Calculated properties

F6 Li4 Zn1 in No. 5, compare: mixture | RPBE against the same mixture | energy above the competing-phase mixture (RPBE) 9 meV atom⁻¹
B2 Li1 Na1 O4 in No. 14, compare: mixture | RPBE against the same mixture | energy above the competing-phase mixture (RPBE) -6 meV atom⁻¹
CaS·2H2O in No. 99, compare: mixture | RPBE against the same mixture | energy above the competing-phase mixture (RPBE) 103 meV atom⁻¹
Be4 Mg1 S5 in No. 82, compare: mixture | RPBE against the same mixture | energy above the competing-phase mixture (RPBE) 37 meV atom⁻¹
ordered W0.5Mo0.5Te2 in No. 51, compare: mixture | RPBE against the same mixture | energy above the competing-phase mixture (RPBE) 13 meV atom⁻¹
BaCo12B6 in R-3m, compare: mixture | RPBE against the same mixture | energy above the competing-phase mixture (RPBE) -54 meV atom⁻¹
Mg1 Pd2 Y1 in No. 225, compare: mixture | RPBE against the same mixture | energy above the competing-phase mixture (RPBE) 16 meV atom⁻¹
K1 Mo1 O3 in No. 221, compare: mixture | RPBE against the same mixture | energy above the competing-phase mixture (RPBE) 133 meV atom⁻¹
Os2 Re1 Ta2 Zr1 in No. 123, compare: mixture | RPBE against the same mixture | energy above the competing-phase mixture (RPBE) 25 meV atom⁻¹